Computed values

CH2C(O)CHC(CH)O* fragmentation step giving CH2C(O)CHCO* + CH* on an Rh(111) slab by harmonic transition-state theory on r2SCAN+rVV10//rev-vdW-DF2 (remark: the same calculation in rev-vdW-DF2 missed its lab check on barriers; the slab's lower magnetic state isn't used) → log10 of the forward rate constant in s⁻¹ (200 °C) 7.8, log10 of the forward rate constant in s⁻¹ (300 °C) 8.7, log10 of the forward rate constant in s⁻¹ (400 °C) 9.4, log10 of the backward rate constant in s⁻¹ (300 °C, per site at unit coverages) 1.2
loss of one Br atom from adsorbed SiBr3 to the Mo(321) surface, leaving SiBr2* and Br* by harmonic transition-state theory on rev-vdW-DF2 (remark: this method missed its lab check on barriers; a reactant or product has no intact minimum; further bonds break past the saddle) → log10 of the forward rate constant in s⁻¹ (200 °C) 12.1, log10 of the forward rate constant in s⁻¹ (300 °C) 12.2, log10 of the forward rate constant in s⁻¹ (400 °C) 12.3
bond-breaking step that turns adsorbed Al(CH3)2Cl2 into adsorbed Al(CH3)2Cl plus chlorine adatom on Al/Ni-terminated NiAl(110) by harmonic transition-state theory on optB88-vdW//rev-vdW-DF2 (remark: the same calculation in rev-vdW-DF2 missed its lab check on barriers) → log10 of the forward rate constant in s⁻¹ (200 °C) 8.8, log10 of the forward rate constant in s⁻¹ (300 °C) 9.4, log10 of the forward rate constant in s⁻¹ (400 °C) 9.9, log10 of the backward rate constant in s⁻¹ (300 °C, per site at unit coverages) 10.1
AlCl3* ⟶ AlCl2* + Cl* at the Al-terminated (110) facet of γ-phase TiAl by harmonic transition-state theory on optB88-vdW//rev-vdW-DF2 (remark: the same calculation in rev-vdW-DF2 missed its lab check on barriers) → log10 of the forward rate constant in s⁻¹ (200 °C) 10.3, log10 of the forward rate constant in s⁻¹ (300 °C) 10.8, log10 of the forward rate constant in s⁻¹ (400 °C) 11.1, log10 of the backward rate constant in s⁻¹ (300 °C, per site at unit coverages) 11.7, log10 of the reaction probability per collision from the gas (300 °C) 0.0
reaction Mo(N(CH3)2)2(NH2)* → Mo(N(CH3)2)2(NH)* + H* on Mo/N-terminated β-Mo2N(001) by harmonic transition-state theory on optB88-vdW//rev-vdW-DF2 (remark: the same calculation in rev-vdW-DF2 missed its lab check on barriers) → log10 of the forward rate constant in s⁻¹ (200 °C) 1.5, log10 of the forward rate constant in s⁻¹ (300 °C) 3.4, log10 of the forward rate constant in s⁻¹ (400 °C) 4.7, log10 of the backward rate constant in s⁻¹ (300 °C, per site at unit coverages) 2.2
H2(ads) + Cl(ads) → HCl(ads) + H(ads) on Co/Si-terminated CoSi(100) by harmonic transition-state theory on RPBE//rev-vdW-DF2 (remark: no saddle was found on the path) → log10 of the forward rate constant in s⁻¹ (200 °C, per site at unit coverages) 2.2, log10 of the forward rate constant in s⁻¹ (300 °C, per site at unit coverages) 4.3, log10 of the forward rate constant in s⁻¹ (400 °C, per site at unit coverages) 5.8, log10 of the backward rate constant in s⁻¹ (300 °C, per site at unit coverages) 13.0
the reaction SiClI* → SiI* + Cl* on Si-terminated PtSi(011) (axes b < a < c) by harmonic transition-state theory on optB88-vdW//rev-vdW-DF2 (remark: the same calculation in rev-vdW-DF2 missed its lab check on barriers) → log10 of the forward rate constant in s⁻¹ (200 °C) 8.3, log10 of the forward rate constant in s⁻¹ (300 °C) 9.1, log10 of the forward rate constant in s⁻¹ (400 °C) 9.6, log10 of the backward rate constant in s⁻¹ (300 °C, per site at unit coverages) 5.0
the reaction CH2NH2* → CH2* + NH2* on Ir(111) by harmonic transition-state theory on RPBE//rev-vdW-DF2 → log10 of the forward rate constant in s⁻¹ (200 °C) -4.7, log10 of the forward rate constant in s⁻¹ (300 °C) -1.4, log10 of the forward rate constant in s⁻¹ (400 °C) 0.9, log10 of the backward rate constant in s⁻¹ (300 °C, per site at unit coverages) 0.8
bond-breaking step that turns adsorbed RhF2 into adsorbed RhF plus fluorine adatom on Al/Rh-terminated RhAl(110) by harmonic transition-state theory on optB88-vdW//rev-vdW-DF2 (remark: the same calculation in rev-vdW-DF2 missed its lab check on barriers; further bonds break past the saddle) → log10 of the forward rate constant in s⁻¹ (200 °C) 9.4, log10 of the forward rate constant in s⁻¹ (300 °C) 10.1, log10 of the forward rate constant in s⁻¹ (400 °C) 10.6, log10 of the backward rate constant in s⁻¹ (300 °C, per site at unit coverages) 10.0
the reaction CH2C(O)CHC(O)CHO* → CH2C(O)CHC(O)CO* + H* on Cu(111) by harmonic transition-state theory on RPBE//rev-vdW-DF2 → log10 of the forward rate constant in s⁻¹ (200 °C) 6.7, log10 of the forward rate constant in s⁻¹ (300 °C) 7.9, log10 of the forward rate constant in s⁻¹ (400 °C) 8.7, log10 of the backward rate constant in s⁻¹ (300 °C, per site at unit coverages) 8.9
the reaction Al(Me-amd)(CH3)2* → Al(Me-amd)(CH3)* + CH3* on Ru(10-11), Me-amd: N,N'-dimethylacetamidinate by harmonic transition-state theory on optB88-vdW//rev-vdW-DF2 (remark: the same calculation in rev-vdW-DF2 missed its lab check on barriers; the saddle is mainly another motion than the bond's breaking) → log10 of the forward rate constant in s⁻¹ (200 °C) 12.0, log10 of the forward rate constant in s⁻¹ (300 °C) 12.1, log10 of the forward rate constant in s⁻¹ (400 °C) 12.1, log10 of the backward rate constant in s⁻¹ (300 °C, per site at unit coverages) 4.1, log10 of the reaction probability per collision from the gas (300 °C) 0.0
dissociation of adsorbed SiCH2CHCH2 into adsorbed CH2CHCH2 and Si on Ni/Si-terminated NiSi(111) by harmonic transition-state theory on optB88-vdW//rev-vdW-DF2 (remark: the same calculation in rev-vdW-DF2 missed its lab check on barriers; a pose that displaces a surface atom is lower) → log10 of the forward rate constant in s⁻¹ (200 °C) 12.0, log10 of the forward rate constant in s⁻¹ (300 °C) 12.4, log10 of the forward rate constant in s⁻¹ (400 °C) 12.7
Nb(CH2)(CH3)* → Nb(CH3)* + CH2* on Si-terminated NbSi2(10-12) by harmonic transition-state theory on RPBE//rev-vdW-DF2 → log10 of the forward rate constant in s⁻¹ (200 °C) 4.4, log10 of the forward rate constant in s⁻¹ (300 °C) 5.9, log10 of the forward rate constant in s⁻¹ (400 °C) 6.9, log10 of the backward rate constant in s⁻¹ (300 °C, per site at unit coverages) 5.0
the reaction SiF* + H* → HF* + Si* on Si-terminated C49-TiSi2(021) (axes a < c < b) by harmonic transition-state theory on r2SCAN+rVV10//rev-vdW-DF2 (remark: the same calculation in rev-vdW-DF2 missed its lab check on barriers) → log10 of the forward rate constant in s⁻¹ (200 °C, per site at unit coverages) -12.0, log10 of the forward rate constant in s⁻¹ (300 °C, per site at unit coverages) -7.6, log10 of the forward rate constant in s⁻¹ (400 °C, per site at unit coverages) -4.5, log10 of the backward rate constant in s⁻¹ (300 °C, per site at unit coverages) 8.0
splitting of cyclo[CCH2CH2CHCHCH2CH2CH] into cyclo[CCH2CHCHCHCH2CH2CH] and atomic hydrogen on silicon-terminated IrSi(011) (all species adsorbed, axes b < a < c) by harmonic transition-state theory on r2SCAN+rVV10//rev-vdW-DF2 (remark: the same calculation in rev-vdW-DF2 missed its lab check on barriers) → log10 of the forward rate constant in s⁻¹ (200 °C) 9.1, log10 of the forward rate constant in s⁻¹ (300 °C) 10.0, log10 of the forward rate constant in s⁻¹ (400 °C) 10.6, log10 of the backward rate constant in s⁻¹ (300 °C, per site at unit coverages) 9.0
reaction Al(N(CH3)2)3* → Al(N(CH3)2)2* + N(CH3)2* on Al-terminated Al3Ti(110) by harmonic transition-state theory on rev-vdW-DF2 (remark: this method missed its lab check on barriers; the saddle has no imaginary mode on a rigid slab; the barrier may be too low, as DFT didn't follow the whole path) → log10 of the forward rate constant in s⁻¹ (200 °C) 6.0, log10 of the forward rate constant in s⁻¹ (300 °C) 7.2, log10 of the forward rate constant in s⁻¹ (400 °C) 8.1, log10 of the backward rate constant in s⁻¹ (300 °C, per site at unit coverages) 3.0, log10 of the reaction probability per collision from the gas (300 °C) 0.0
Al(CH3CH(CH2)CH3)* → Al* + CH3CH(CH2)CH3* on Al/Co-terminated CoAl(110) by harmonic transition-state theory on optB88-vdW//rev-vdW-DF2 (remark: the same calculation in rev-vdW-DF2 missed its lab check on barriers) → log10 of the forward rate constant in s⁻¹ (200 °C) -2.5, log10 of the forward rate constant in s⁻¹ (300 °C) 0.0, log10 of the forward rate constant in s⁻¹ (400 °C) 1.8, log10 of the backward rate constant in s⁻¹ (300 °C, per site at unit coverages) 5.9